a-SiOCN (11 at.% H, Si₄₀O₄₀N₁₈C₁₀H₁₄ supercell), reaction Si-C + H2S → Si-SH + H-C of one molecule with one Si-C bond, reacting bond 1.98 Å, picked for a low TS and a low product, attacked Si CN = 2 O + 1 N + 1 C, leaving C CN = 2 H + 2 Si, angles to the bond 97°/109°/140°
functional: rev-vdW-DF2 on r2SCAN+rVV10 geometries
remark: the same calculation in r2SCAN+rVV10 missed its lab check on reaction energies; the glass is a bond-switching model; includes a lasting rearrangement of the glass
reaction energy (from the free gas and the empty glass, negative if favourable): -2.02 eV

GaN(0001), with OH on three in four of the top Ga atoms and H2O on the rest, C atom (in C5H16NSi, which has no bond to the surface; bonded to 3 H and Si; C-Si 1.87 Å) of reacted SiMe3(NMe2) (turned into C5H16NSi (with H from the slab, with no bond to the surface)), coverage 0.95 per nm²
functional: r2SCAN ΔSCF on r2SCAN+rVV10 geometries
remark: not checked against measurements; the slab has an unscreened polarization field; the surface is metastable, as it has a lower form; other products may be lower
core-level C 1s binding-energy shift (relative to C bonded to 3 H and Si in gaseous SiMe3(NMe2)): 1.07 eV
initial-state part of the C 1s shift (relative to C bonded to 3 H and Si in gaseous SiMe3(NMe2)): 1.86 eV
final-state (screening) part of the C 1s shift (relative to C bonded to 3 H and Si in gaseous SiMe3(NMe2)): -0.79 eV